{"compound": "rhombohedral La8Ir3RhAu3", "space_group": "No. 166", "method": "r²SCAN", "length of lattice vector a [Å]": 8.457, "unit cell dimension c [Å]": 21.50}
{"compound": "trigonal BaMg2SbBi", "space_group": "No. 156", "system": "Sn_{Sb} defect, 1 in 9", "method": "PBEsol+D3(BJ)", "remark": "doubtful: it includes the strain energy of another functional's geometry", "substitution energy E_sub [eV]": 1.29}
{"compound": "MgCdZnTe3", "system": "(010) film, about 9 Å thick (on the ordered crystal's own axes), with Se for the outermost Te", "method": "PBEsol", "average distance from each atom to its closest neighbor [Å]": 2.530, "thickness t measured between outermost atomic centres [Å]": 6.629, "substituent–host nearest-neighbor distance in the film [Å]": 2.407}
{"compound": "trigonal TlHgGaF6", "space_group": "No. 149", "system": "In_{Tl} defect, 12.5% In", "method": "HSE06", "length of lattice vector a [Å]": 5.748, "unit cell dimension c [Å]": 5.833, "avg. dopant–NN distance (6 neighbors) [Å]": 2.831, "change in average atomic volume [%]": -0.247}
{"compound": "MgMnGe", "space_group": "P4/nmm", "system": "(100) surface, 7.7 Å film", "method": "PBEsol", "surface formation energy [J/m^2]": 1.50}
{"compound": "wakefieldite (yttrium vanadate)", "method": "LDA", "orientationally averaged effective hole mass (harmonic average) [mₑ]": 4.118}
{"compound": "LaCu2F6", "space_group": "C2/m", "method": "PBEsol", "V/N [A^3/atom]": 14.7}
{"compound": "Cu2ZnSnS4", "space_group": "Pmn21", "system": "Pb substituting for Sn, 1 in 4", "method": "HSE06", "remark": "doubtful: it includes the strain energy of another functional's geometry", "substitution energy E_sub [eV]": 1.16}